| Compound | Symmetry | System | Theory | Result |
|---|---|---|---|---|
| MgZnNa₂F₆ | Fm3̄m | - | vdW-DF3-opt1 | lowest optical phonon at the zone centre (negative if imaginary) -135.1 cm⁻¹ |
| Sc6Bi2SbS3 | C2/m | - | DFT-r2SCAN | lowest optical phonon at the zone centre (negative if imaginary) 75.19 cm⁻¹ |
| Li₂HfCl₆ | R3̄ | -3% strain along [112̄0], no Poisson relaxation | HSE06+D3 | lowest optical phonon at the zone centre (negative if imaginary) 88.47 cm⁻¹ |
| Zn2Pb3S3Se2 | R-3m | - | PET-MAD-S 1.6 (machine-learned potential) | lowest optical phonon at the zone centre (negative if imaginary) -26.37 cm⁻¹ |
| CdHfN₂ | R3̄m | (0001) in-plane biaxial strain of -0.8% | DFT-PBEsol | lowest optical phonon at the zone centre (negative if imaginary) 63.13 cm⁻¹; mean electronic relative permittivity 9.585; long-wavelength refractive index (mean over directions) 3.096 |
| hexagonal LiO | - | - | DFT-PBEsol | lowest optical phonon at the zone centre (negative if imaginary) 134.4 cm⁻¹ |
| V₂Tl | I4/mmm | in the Nb₂Tl lattice | HISS | lowest optical phonon at the zone centre (negative if imaginary) 75.95 cm⁻¹ |
| Rb₂AuH₅ | I4mm | - | DFT-PBEsol | lowest optical phonon at the zone centre (negative if imaginary) 61.47 cm⁻¹ |
| Au3AgZn4 | R-3m | +1.12% shear strain between [0001] and [11-20] | PET-OMat-S (machine-learned potential) | lowest optical phonon at the zone centre (negative if imaginary) 30.89 cm⁻¹ |
| FrRb₃I₄ | Cmmm | in the FrK₃I₄ lattice | DFT-r2SCAN | lowest optical phonon at the zone centre (negative if imaginary) 16.90 cm⁻¹; mean electronic relative permittivity 2.795; long-wavelength refractive index (mean over directions) 1.672 |
| AgScMnCl₆ | P312 | - | DFT-r2SCAN | lowest optical phonon at the zone centre (negative if imaginary) 43.65 cm⁻¹ |
| CuGaCl₄ | I4̄ | - | MACE-MPA-0 (machine-learned potential) | lowest optical phonon at the zone centre (negative if imaginary) 43.89 cm⁻¹ |
| BaInGa₃ | I4̄m2 | (001) in-plane biaxial strain of +1% | DFT-PBEsol | lowest optical phonon at the zone centre (negative if imaginary) 50.92 cm⁻¹ |
| Ti₃ReNi₂ | P4/mmm | -3% [100] uniaxial strain | MACE-MPA-0 (machine-learned potential) | lowest optical phonon at the zone centre (negative if imaginary) 74.94 cm⁻¹ |
| Cs₂RbInF₆ | R3̄ | - | SevenNet-0 (machine-learned potential) | lowest optical phonon at the zone centre (negative if imaginary) 21.56 cm⁻¹ |
| TaNbSiC₃ | P3m1 | - | DFT-PBEsol | lowest optical phonon at the zone centre (negative if imaginary) 67.30 cm⁻¹ |